DFT results

Task: estimate the DFT-PBE result for rhombohedral Ti2CN (R-3m) ((0001)-plane biaxial strain: +1%).
Answer: average volume per atom 10.0 A^3/atom

Task: estimate the DFT-r2SCAN result for monoclinic ZrNbRu2Si2 (Pm) (at 6 gigapascals).
Answer: longest Nb–neighbour distance in the first coordination sphere 3.385 Å and change in cell volume -2.521 %

Task: estimate the r²SCAN+D3(BJ) result for trigonal InGaAlP3 (P3m1) (remark: doubtful: it includes the strain energy of another functional's geometry).
Answer: ΔE_f -0.51 eV/atom

Q: What does rev-vdW-DF2 give for AsGaSe2Te (R3m)?
A: The ΔE_f is -0.17 eV/atom.